Formula & Space group & Theory & Remark & Excess enthalpy over a mechanical mixture of P1 ZnIn2S2Se2 and P1 ZnIn2S2Te2 [meV atom⁻¹] \\
\hline
ZnIn2S2TeSe & P1 & HSE06 & doubtful: it includes the strain energy of another functional's geometry & 2.497 \\